Task: estimate the r²SCAN result for Te3As4 [R-3m] (remark: doubtful).
Answer: average DOS within approximately ±0.4 eV of the Fermi level 0.220 states/eV per atom